Calculated properties

compound & space group & case & method & remark & result \\
\hline
amorphous oxide with a metal composition of In:Ga:Zn = 1:4:1 & - & O atom (bonded to 1 In and 2 Ga; 2.68 Å from the defect) at interstitial H (charge +1; as a hydroxyl; nearest metals In at 2.4 Å, Ga at 2.5 Å, Ga at 2.6 Å, Ga at 2.8 Å and Ga at 3.0 Å) & DFT-r2SCAN & not checked against measurements; a learned potential made the glass; without the cell's charged background, about 0.2 eV higher per unit of positive charge; with the core hole its sign may differ & initial-state ΔBE(O 1s) vs. the O mean in the defect-free film 0.15 eV; initial-state O 1s core-level shift (CLS) from the same atom's binding energy in the pristine structure 0.35 eV \\
hydrolytic Si–N scission mediated by aqueous H$_{3}$PO$_{4}$ in a Si(NHSiH$_{3}$)(NH$_{2}$)$_{2}$-NHSiH$_{3}$ cluster representing silicon nitride & - & explicit solvation by 3 further H2O, 1 mol dm⁻³ etchant, by an associative mechanism & LC-ωPBE-D3(BJ)/SMD//B3LYP-D4 & this method missed its lab check & Gibbs free energy of the fourth intermediate (adduct) relative to the separated reactants at 25 °C -27.2 kJ mol⁻¹; ΔG for forming the fifth intermediate, an adduct, from the separate reactants at 25 °C -35.5 kJ mol⁻¹; Gibbs energy ΔG of transition state 6 (silicon–nitrogen bond cleavage) at 25 °C referenced to the reactants at infinite separation -21.9 kJ mol⁻¹; Gibbs free energy change from the separated reactants to the product complex at 25 °C -85.4 kJ mol⁻¹ \\
Si & #227 & relaxed [100] tensile loading at a fixed hydrostatic pressure of 4 GPa, with the pressurized crystal as the stress and strain reference & DFT-PBEsol & - & true axial stress σ$_{t}$ under 15% tensile strain 20.7 GPa; true axial stress σ$_{t}$ under 17.5% tensile strain 23.7 GPa; true axial stress σ$_{t}$ under 20% tensile strain 26.0 GPa; true axial stress σ$_{t}$ under 22.5% tensile strain 26.8 GPa; true axial stress σ$_{t}$ under 23.8% tensile strain 26.6 GPa; true axial stress σ$_{t}$ under 25% tensile strain 25.6 GPa \\
monoclinic P21/c phase of Hf$_{0.5}$Zr$_{0.5}$O$_{2}$ with 6.25 cat.% Y, a compensating O-vacancy site fraction of 1.56% and an uncompensated one of 3.12% & - & σ = 0, single SQS configuration, Hf$_{15}$Zr$_{15}$Y$_{2}$O$_{61}$ & DFT-PBEsol & not checked against measurements; an electronic state is unsure & ΔE vs. Pca2_1 -34.0 meV per formula unit \\